crystal	symmetry	theory	result
MgCd3O4	P-43m, #215	r²SCAN	Raman shift of the strongest line 111 cm⁻¹; percentage contribution of the strongest mode to the total integrated Raman intensity 59; Raman scattering efficiency S of the strongest mode 220 ×10⁻⁹ per cm per sr; Raman scattering efficiency integrated over the whole spectrum 370 ×10⁻⁹ per cm per sr; average electronic dielectric constant 4.85
Ge2Se3S	Cm, #8	r²SCAN+rVV10 and r²SCAN	Raman shift of the strongest line 248 cm⁻¹; percentage contribution of the strongest mode to the total integrated Raman intensity 40; Raman scattering efficiency S of the strongest mode 3700 ×10⁻⁹ per cm per sr; Raman scattering efficiency integrated over the whole spectrum 9200 ×10⁻⁹ per cm per sr; average electronic dielectric constant 5.40
Tl3V5O14	P31m, #157	r²SCAN	Raman shift of the strongest line 377 cm⁻¹; percentage contribution of the strongest mode to the total integrated Raman intensity 10; Raman scattering efficiency S of the strongest mode 450 ×10⁻⁹ per cm per sr; Raman scattering efficiency integrated over the whole spectrum 4400 ×10⁻⁹ per cm per sr; average electronic dielectric constant 4.96
NiAs-type NiBi	P63/mmc	r²SCAN	Raman shift of the strongest line 93 cm⁻¹